Formula, Case, Theory, Remark, Result
"clean Si(001)-2×1, strained by +3.0% in its plane, with its top layer of Bi", "reaction 2 Bi (top layer) → Bi2(g) + a dimer vacancy (desorption of a group V dimer) at the two atoms of one dimer (bare Bi and bare Bi), surface supercell of 2.51 nm²", HSE06-D3(BJ)//r2SCAN+rVV10, not checked against measurements; for the first to leave a perfect terrace, reaction energy (to the separated products) 5.85 eV
LaI2 + I⁻ channel of DEA to gaseous LaI3, -, B2GP-PLYP-D3(BJ)//ωB97X-D3(BJ), not checked against measurements, thermochemical threshold energy at 0 K 0.94 eV
"PhSH adsorbed on Co(0001), with a full layer of H in fcc hollows", "adsorbed without dissociation, 1.19/nm²", r2SCAN+rVV10, -, deformation energy of the surface 0.01 eV; deformation energy of the adsorbate 0.00 eV; interaction energy of the deformed adsorbate and surface -0.68 eV; nonlocal dispersion term of the adsorption energy -0.50 eV
amorphous Al2O3 with 7.2 OH per nm², "reaction O-H* + WF6 → O-WF5* + HF at a full inhibitor layer of bis(dimethylamino)dimethylsilane (bound by SiMe2(NMe2)2 + H* → SiC4H12N* + C2H7N; 1.8 per nm²), 1.11 nm² cell", r2SCAN+rVV10, not checked against measurements; one patch of a glass that a learned potential made; the slab has a lower form, reaction energy (from the separated reactants to the adsorbed products) -0.82 eV; reaction energy (from the separated reactants to the separated products) -1.07 eV
Hf0.5Zr0.5O2 in the tetragonal P42/nmc phase, "epitaxial constraint: polar phase (011), biaxial strain +1%, orientation of lowest energy for this phase, 1 SQS, Hf16Zr16O64", r2SCAN+rVV10, not checked against measurements, shortest edge of the pseudocubic cell 5.060 Å; middle edge of the pseudocubic cell 5.060 Å; longest edge of the pseudocubic cell 5.303 Å
interstitial H atom in the vicinity of the a-SiO2/a-InGaZnO4 interface, "depth of 1.0 Å in amorphous InGaZnO4 from interface 1, 1 O neighbor(s) in charge state +1, 2 Ga neighbor(s) in charge state -1", DFT-HSE06, one site in one model, "net spin moment (charge state 0) 1 μB; intrinsic atomic orbital (IAO) charge of the H atom (charge state 0) 0.01 e; largest Hirshfeld spin of one atom, on H (charge state 0) 0.46 μB"
amorphous In-Ga-Zn oxide (In:Ga:Zn = 2:2:1), "O atom (bonded to 2 In and 1 Ga at 1.85 to 2.26 Å), defect-free, quenched sample 4", DFT-r2SCAN, such values missed their lab check; a learned potential made the glass, quadrupole coupling C_Q of ¹⁷O 4.99 MHz; field-gradient asymmetry η 0.61
OH-terminated amorphous SiO2 (4.1 OH nm⁻²), "C atom (in C11H24N3Zr; bonded to 3 H and N; C-N 1.47 Å; one of 4 alike) of reacted ZrCp(NMe2)3 (turned into C11H24N3Zr (with H from the slab, on O)), adsorbed at a surface density of 0.69 × 10¹⁴ per cm²", PBEsol ΔSCF on r2SCAN+rVV10 geometries, "its lab check passed, but had no case like this; one small patch, and a learned potential made the glass; the surface is metastable, as it has a lower form; other products may be lower", "core-level C 1s binding energy (from the vacuum level of the adsorbate-free surface, calibrated to one measured line) 290.67 eV"
vitreous Si2N2O, "one Ar atom, saddle-point configuration at one model cell's migration bottleneck, inside a ring containing 5 Si, 4 N and 1 O, centre 1.82 Å from the nearest atom of the guest-free glass, minimum guest–host distance 2.37 Å (Ar–O)", r2SCAN+rVV10, a learned potential made the glass, harmonic wavenumber of the guest with the glass held still (highest mode) 400 cm-1; harmonic wavenumber of the guest with the glass held still (2nd highest mode) 290 cm-1
Ge-substituted ZrO2 with the tetragonal P42/nmc structure and an Ge cation fraction of 6.25%, "epitaxial constraint: polar phase (111), biaxial strain -1%, orientation of lowest energy for this phase, 1 SQS, Zr30Ge2O64", r2SCAN+rVV10, not checked against measurements, shortest edge of the pseudocubic cell 5.059 Å; middle edge of the pseudocubic cell 5.064 Å; longest edge of the pseudocubic cell 5.235 Å
gas-phase reaction GeMe3(OH) → GeMe3 + OH, -, a collision-limit estimate on r2SCAN-D4//PBE0-D3(BJ), not checked against measurements, log10 of an upper bound on the high-pressure rate constant in s⁻¹ (200 °C) -29.8; log10 of an upper bound on the high-pressure rate constant in s⁻¹ (300 °C) -21.5; log10 of an upper bound on the high-pressure rate constant in s⁻¹ (400 °C) -15.7
breaking of the Si–O bond in the SiO2 model compound Si(OH)F2-OSiH3 by HF combined with H3PO4 under aqueous conditions, "explicit solvation by 3 extra waters, 1 molar etchant in preassociated form, associative channel", LC-ωPBE-D3(BJ)/SMD//B3LYP-D4, this method missed its lab check, "Gibbs energy of the reactant complex relative to the separated reactants (25 °C) 14.1 kJ/mol; Gibbs energy of the first transition state relative to the separated reactants (Si-F forms and H transfer, 25 °C) 38.1 kJ/mol; Gibbs energy of the first intermediate relative to the separated reactants (adduct, 25 °C) 17.2 kJ/mol; Gibbs energy of the second intermediate relative to the separated reactants (adduct, 25 °C) 45.8 kJ/mol; Gibbs energy of the product complex relative to the separated reactants (25 °C) 26.2 kJ/mol"